Computed values

compound  case  functional  remark  common logarithm of the forward reaction rate coefficient (per second, from the adsorbed state) at 250 °C
amorphous SiO2 film surface with an areal OH density of 4.1/nm²  reaction O-H* + RuO4 → O-RuO3(OH)* at a full inhibitor layer of benzotriazole (bound by benzotriazole + OH* → C6H4N3* + H2O; 2.1 per nm²), 1.45 nm² cell, gas at 10 Pa  transition-state theory on HSE06-D3(BJ)//r2SCAN+rVV10  not checked against measurements; its electronic state is in doubt; one patch of a glass that a learned potential made; the slab has a lower form; with estimated vibrations  -4.7